Calculated properties

SrS3 (strontium trisulfide) [Aea2]
functional: HSE06
computed E_gap: 1.96 eV

CaAs2O6(10-11) slab [P-31m]
functional: r²SCAN
surface energy γ: 0.86 J m-2